According to harmonic transition-state theory on rev-vdW-DF2, the reaction cyclo[C(CHC)CH(O)CHCCHCH]* → cyclo[C(CHC)CH(O)CHCCCH]* + H* on Ru(10-11) (remark: this method missed its lab check on barriers) has a log10(kf/s⁻¹) at 200 °C of 7.1, a log10(kf/s⁻¹) at 300 °C of 8.2, a log10(kf/s⁻¹) at 400 °C of 9.0 and a lg(k_rev/s⁻¹) at 300 °C, site-normalised, unit coverages of 7.1. According to harmonic transition-state theory on optB88-vdW//rev-vdW-DF2, dissociation of adsorbed Mo(cyclo[C(CHCH₃)CHCHCHCHCH]) into Mo* and cyclo[C(CHCH₃)CHCHCHCHCH]* on Mo(321) (remark: the same calculation in rev-vdW-DF2 missed its lab check on barriers; no saddle, as the path falls straight to the products) has a log10(kf/s⁻¹) at 200 °C of 10.2, a log10(kf/s⁻¹) at 300 °C of 10.6, a log10(kf/s⁻¹) at 400 °C of 10.9 and a lg(k_rev/s⁻¹) at 300 °C, site-normalised, unit coverages of 8.8.